Simulation summary

free-standing α-Ga2O3(10-10) thin film (corundum, R-3c, 10 cation layers), indexed on a 5.0 × 5.0 × 13.4 Å cell, with 3 H2O taken up on each face per 67 Å² cell by r²SCAN+rVV10 (remark: not checked against measurements) => mean bond length of O bound to 2 cations (at the surface) 1.83 Å, mean Bader charge of O bound to 2 cations (at the surface) -1.23 e, mean bond length of O bound to 3 cations (at the surface) 1.95 Å, mean Bader charge of O bound to 3 cations (at the surface) -1.29 e, mean bond length of OH bound to 1 cation (at the surface) 1.90 Å, mean Bader charge of OH bound to 1 cation (at the surface) -0.68 e
unsupported (110) nanosheet comprising 8 cationic layers of t-HfO2 (P42/nmc), indexed on a 3.6 × 3.6 × 5.2 Å cell, bare by r²SCAN+rVV10 (remark: not checked against measurements; it may have no barrier to the lower form; only metastable) => mean bond length of O bound to 2 cations (at the face with the lower vacuum level) 2.02 Å, mean Bader charge of O bound to 2 cations (at the face with the lower vacuum level) -1.27 e, mean bond length of O bound to 3 cations (at the face with the lower vacuum level) 2.07 Å, mean Bader charge of O bound to 3 cations (at the face with the lower vacuum level) -1.31 e, mean bond length of O bound to 4 cations (at the face with the lower vacuum level) 2.24 Å, mean Bader charge of O bound to 4 cations (at the face with the lower vacuum level) -1.34 e